Computed values

[HISS] a C dangling bond (backed by three Si) near the interface of SiO2 on 4H-SiC(11-20), 0.9 Å into the 4H-SiC from interface 2 (remark: one site in one model; one charge is only metastable; the same calculation in HSE06 failed its lab check): (+1/0) charge transition level above the VBM of 4H-SiC = -0.04 eV